{"compound": "TaNb7", "space_group": "I4/mmm, no. 139", "method": "DFT (LDA)", "mean density of states in a window of roughly ±0.4 eV centred on EF [states/eV per atom]": 1.426}